{"compound": "CuInCl4", "space_group": "No. 82", "method": "LDA", "remark": "doubtful: it includes the strain energy of another functional's geometry", "energy of formation [eV/atom]": -0.99}
{"compound": "Sr2Pt2InSn3", "space_group": "No. 8", "method": "PET-MAD-S 1.6 (machine-learned potential)", "energy of formation [eV/atom]": -0.80}
{"compound": "CrRu5Si4", "space_group": "No. 123", "method": "r2SCAN", "remark": "not the ground state", "energy of formation [eV/atom]": -0.54}
{"compound": "Sr2RhCoSi2", "space_group": "No. 115", "method": "HSE06", "energy of formation [eV/atom]": -0.59}